Calculated properties

| formula | space group | functional | result |
|---|---|---|---|
| Sc4Pd5Au | #12 | r²SCAN | second-order elastic constant C46 -0.5 GPa |
| Y4AgSe2S | #10 | r²SCAN | second-order elastic constant C44 53.2 GPa; second-order elastic constant C55 51.1 GPa; second-order elastic constant C66 37.3 GPa; second-order elastic constant C15 -18.7 GPa; second-order elastic constant C25 26.1 GPa; second-order elastic constant C35 -3.6 GPa |